crystal & space group & case & functional & remark & result & measured \\
\hline
Cd2MnS3 & P3m1 & P substituting for S (next to 3 Cd and 1 Mn), 1 in 12 & PBEsol & not the ground state & total magnetic moment per cell 19 Bohr magnetons; largest single-site spin moment (m$_{max}$) 4.552 Bohr magnetons & - \\
CdPbTe$_2$ & R$\bar{3}$m & (10$\bar{1}$0)-oriented surface, 3.9 Å film & r2SCAN & - & computed minimum direct energy gap 0.541 eV & - \\
AgAu$_3$Na$_4$Se$_2$Te$_2$ & Fmm2 & - & PBEsol & doubtful: the cell and its end members may not have kept one structure & ΔH$_{mix}$ relative to Na$_2$Ag$_2$TeSe (P4mm) and Na$_2$Au$_2$TeSe (P4mm) -3.064 meV per atom & - \\
AlGaInN$_3$ & P2$_1$ & - & PET-OMat-S (machine-learned potential) & - & heat of formation -0.64 eV atom⁻¹ & - \\
bcc Ta & - & - & PBEsol & - & electronic DOS in a window of about ±0.4 eV centered on the Fermi energy 1.254 states/eV per atom & - \\
MoNTi & I4$_1$md & - & r2SCAN & - & electronic DOS in a window of about ±0.2 eV centered on the Fermi energy 0.770 states/eV per atom & - \\
AsIn$_3$P$_2$ & Pmm2 & neutral As self-interstitial (As$_\text{i}$), 24-atom cell & SCAN & - & total magnetic moment per cell 0.996 Bohr magnetons; largest single-site spin moment (m$_{max}$) 0.239 Bohr magnetons & - \\
ordered Ge$_{0.5}$Sn$_{0.5}$O$_2$ & P2$_1$/c & (001)-oriented surface, 10.3 Å film & PBEsol & - & electron affinity 6.21 eV & - \\
ordered KMg$_{0.5}$Zn$_{0.5}$F$_3$ & I4/mmm & Na substitutional on K (Na$_\text{K}$), 1 in 6 & PBE & - & ΔE$_{sub}$ 0.54 eV & - \\
ordered ZnSe$_{0.5}$Te$_{0.5}$ & P3m1 & (11$\bar{2}$0)-oriented surface, 8.3 Å film & PBEsol & - & average distance from each atom to its closest neighbor 2.446 angstrom; separation of the film's two opposite outermost atomic planes 6.944 angstrom; min. internuclear distance 2.371 angstrom & - \\
B$_2$Co$_3$Sc & P6/mmm & C substitutional on B (C$_\text{B}$), 16.7% C & PBEsol & - & electronic DOS in a window of about ±0.4 eV centered on the Fermi energy 0.539 states/eV per atom & - \\
GaIn$_5$N$_6$ & P3m1 & - & PBE+D3 & - & computed energy gap between occupied and unoccupied states 0.000 eV & - \\
ordered BiSbSe$_{1.5}$Te$_{1.5}$ & Cm & neutral Te vacancy (V$_\text{Te}$) (site 3 of 3), 30-atom cell & PBE+D3(BJ) & - & average outward displacement of the defect's nearest neighbors -0.166 angstrom; maximum atomic displacement in the host lattice 0.262 angstrom & - \\
ordered Ba$_{0.5}$Sr$_{0.5}$Zr$_{0.5}$Ti$_{0.5}$O$_3$ & F$\bar{4}$3m & - & PBEsol & - & V/N 13.3 Å^3/atom & - \\
BrClH$_2$Sr$_2$ & P4mm & neutral H vacancy (V$_\text{H}$), 24-atom cell & PBE0@PBE & - & computed maximum bandgap in the neighbourhood of the Fermi energy 3.339 eV; computed energy gap between occupied and unoccupied states 2.220 eV; total magnetic moment per cell 1 Bohr magnetons; largest single-site spin moment (m$_{max}$) 0.041 Bohr magnetons & - \\
CaCu5-type LaNi$_5$ & - & - & PBEsol & - & lattice constant a 4.916 angstrom; cell length c 3.921 angstrom & a = 5.017, c = 3.977 Å (CaCu5 type, 298 K) \\
ZrTi2N3 & Immm & (001) surface, 9.2 Å film & LDA & - & E$_{vac}$ − E$_F$ 3.74 eV & - \\
ordered W$_{0.5}$Mo$_{0.5}$Se$_{1.5}$Te$_{0.5}$ & Pmn2$_1$ & two-dimensional crystal, 1 layer & PBE+D3(BJ) & - & heat of formation -0.38 eV atom⁻¹ & - \\
CIn$_2$O & P3m1 & (11$\bar{2}$0)-oriented surface, 3.7 Å film & PW91 & - & ionisation energy 5.11 eV & - \\
HgPt$_2$Te$_3$ & P$\bar{3}$m1 & - & PET-OMat-S (machine-learned potential) & - & V/N 25.6 Å^3/atom & - \\
ordered Cd$_{0.8}$Zn$_{0.2}$Se & I$\bar{4}$m2 & P substitutional on Se (P$_\text{Se}$) (site 1 of 3), 4% P & r2SCAN & - & lattice constant a 4.240 angstrom; cell length c 30.52 angstrom; average of the 4 shortest interatomic distances from the doping site 2.494 angstrom; relative change in volume per atom -0.555 % & - \\
AlB$_3$N$_4$ & - & two-dimensional crystal & LDA & - & average in-plane Young's modulus of the sheet 192.2 N/m & - \\
N$_4$NbZr$_3$ & I4/mmm & O substitutional on N (O$_\text{N}$) (site 3 of 4), 6.25% O & SCAN & - & electronic DOS in a window of about ±0.4 eV centered on the Fermi energy 0.375 states/eV per atom & - \\
ordered Zr$_{0.5}$Ti$_{0.5}$Si & Pmn2$_1$ & (010)-oriented surface, 13.4 Å film & PET-OMAD-S (machine-learned potential) & - & surface formation energy 2.45 J m⁻² & - \\
OPb$_4$S$_3$ & - & two-dimensional crystal & PBEsol & - & electron affinity 3.01 eV & - \\
Hf$_3$S$_4$Se$_2$ & - & neutral Se vacancy (V$_\text{Se}$) in a sheet, 27-atom cell, from the pure elements & PBEsol & doubtful & formation energy 3.02 eV & - \\
Ge$_2$PbSi & R3m & - & PET-MAD-S 1.6 (machine-learned potential) & - & lowest zone-center optical phonon frequency (negative if imaginary) 48.21 1/cm & - \\
Rb2NaAgTi2O6 & C2 & - & LDA & doubtful: it includes the strain energy of another functional's geometry & heat of formation -2.44 eV atom⁻¹ & - \\
GaSe & C2/m & two-dimensional crystal, 1 layer & r2SCAN & - & m$_h$* (harmonic average over directions) 0.889 mₑ & - \\
GeSiO4 & P21 & neutral O vacancy (site 3 of 4), 24-atom cell, from the pure elements & PBEsol & - & formation energy 3.94 eV & - \\
FeHf$_5$Sb$_2$Sc & Amm2 & - & PBEsol & - & heat of formation -0.48 eV atom⁻¹ & - \\
Ta3CN2 & Amm2 & (010) surface, 13.7 Å film & SevenNet-l3i5 (machine-learned potential) & - & surface formation energy 2.47 J m⁻² & - \\